First-principles data

single gas-phase pair of neutral H and Al atoms, lowest state found, a positive value means Al is the positive end of the dipole by scalar-relativistic r2SCAN -> dipole at 0.05 Å internuclear separation -0.03 D, dipole at 0.07 Å internuclear separation -0.03 D, dipole at 0.1 Å internuclear separation -0.04 D, dipole at 0.125 Å internuclear separation -0.06 D, dipole at 0.15 Å internuclear separation -0.09 D, dipole at 0.2 Å internuclear separation -0.13 D
anatase TiO₂ co-doped with 2 In substituting for Ti and 2 interstitial H per 8 formula units, relaxed to zero stress, lowest-energy configuration sampled, SG P1, axes as in ideal anatase, a ≤ b by DFT (LDA) (remark: the same calculation in PBEsol on the r2SCAN+rVV10 structure missed its lab check) -> optical dielectric constant along the a axis 5.69, ε^∞_bb 5.98, ε∞ along c 5.30
the gas-phase dissociation InCl2Br⁺ → InClBr + Cl⁺ by ωB97M-V//ωB97X-D3(BJ) (remark: not checked against measurements) -> reaction energy for dissociation at 0 K 6.07 eV
substitutional Ir on one Si site 1.5 Å below the Si-terminated CoSi₂(111) surface by BEEF-vdW on rescaled rev-vdW-DF2 geometries (remark: the same calculation in rev-vdW-DF2 missed its lab check on pure metals; the thin clean slab is slightly more stable with its upper planes slid) -> ΔE_sub (Ir from Ir(s), Si to Si(s)) 0.63 eV, segregation energy E_seg with respect to the same type of site at a depth of 6.1 Å (negative if this site is favoured) 0.27 eV
doubly H-occupied O vacancy in amorphous indium zinc oxide (In/Zn = 1/3), site-averaged value by HISS (remark: a learned potential made the glass; not checked against measurements; in r2SCAN it would probably ionise first at some sites; a larger cell would probably lower r2SCAN's barrier at most sites) -> smallest single-jump barrier from two H on metal atoms to molecular H₂ in the 0 charge state 1.46 eV
amorphous mixed oxide of indium, gallium and zinc in the atomic proportions 2:1:1, O atom (bonded to 2 In and 1 Ga; 3.77 Å from the defect) at an O vacancy (charge +2; the missing O was bonded to 2 In and 1 Ga; nearest metals In at 2.2 Å, Ga at 2.9 Å, Zn at 3.2 Å, In at 3.4 Å and Ga at 3.8 Å) by LAK on r2SCAN geometries (remark: such values missed their lab check; a learned potential made the glass) -> ¹⁷O quadrupolar coupling constant C_Q 5.06 MHz
Al(SiH₃)₃⁺ → Al(SiH₃)₂⁺ + SiH₃ (gas phase) by ωB97M-V//ωB97X-D3(BJ) (remark: not checked against measurements) -> reaction energy for dissociation at 0 K 0.85 eV
amorphous mixed oxide of indium, gallium and zinc in the atomic proportions 1:2:1, Ga atom (neighbours O at 1.82, 1.88 and 1.92 Å; nearest metal Zn at 3.17 Å; 1.9 Å from the defect) with the most spin in its sphere at an O vacancy (charge +1; the missing O was bonded to 1 In, 1 Ga and 1 Zn; nearest metals Ga at 1.9 Å, Zn at 2.3 Å, In at 2.5 Å, Ga at 3.2 Å and Zn at 3.2 Å) by HSE06 on r2SCAN geometries (remark: a learned potential made the glass; this form is never the stable one in HSE06) -> s-projected atomic spin population (PAW sphere) 0.108 electrons, α minus β p-electron population in the atom's PAW sphere 0.086 electrons, spin-up minus spin-down d occupation in the atom's PAW sphere 0.010 electrons
Y in place of Hf at the head-to-tail 90° domain wall on (011) in polar orthorhombic (Pca21) Hf0.5Zr0.5O2, a twin that exchanges b and c, by the operation (a,c,b), cations ordered in planes that alternate along a, charge -1, defect at (0, 0, 0) of the non-polar parent's cell, one defect per 75 Å² of wall, wall moving with oxygen staying in its cation tetrahedron by r2SCAN+rVV10 (remark: not checked against measurements; the periodic cell distorts the wall's potential step; uncorrected for its images' field, which can attract the wall) -> migration barrier for the domain-wall step through the defect, easier direction 0.001 eV, activation energy of the single wall step that crosses the defect, taken in the harder direction 0.203 eV, ΔE_barrier for the DW to pass the defect, overall, easier direction 0.264 eV, maximum cumulative energy rise as the domain wall passes the defect, harder direction 0.336 eV
reaction Ru(dmpd)2(g) + 3 CH3CH(CH3)OH(g) → Ru(s) + 3 CH3C(CH3)O(g) + 7 C2H4(g), dmpd: 2,4-dimethylpentadienyl by optB88-vdW//rev-vdW-DF2 (remark: this method missed its lab check, putting depositions too far uphill) -> electronic energy of reaction 4.33 eV, thermodynamic driving force as ΔG of reaction at 200 °C, each gas at 1 bar -1.40 eV, thermodynamic driving force as ΔG of reaction at 300 °C, each gas at 1 bar -2.46 eV, thermodynamic driving force as ΔG of reaction at 400 °C, each gas at 1 bar -3.51 eV
gas-phase dissociative ionization e⁻ + Ir(allyl)(CO)2 → Ir(allyl)(CO)⁺ + CO + 2 e⁻ by B2GP-PLYP-D3(BJ)//ωB97X-D3(BJ) (remark: not checked against measurements) -> 0 K thermochemical threshold energy 10.27 eV
gas-phase reaction SiH2Me2 + NH3 → SiH2Me(NH2) + CH4 by transition-state theory on r2SCAN-D4//PBE0-D3(BJ) (remark: not checked against measurements; the barrier from the reactants' complex may be much higher) -> log10 of the effective first-order rate constant in s⁻¹ for 100 Pa of coreactant at 200 °C -18.4, log10 of the effective first-order rate constant in s⁻¹ for 100 Pa of coreactant at 300 °C -14.7, log10 of the effective first-order rate constant in s⁻¹ for 100 Pa of coreactant at 400 °C -12.0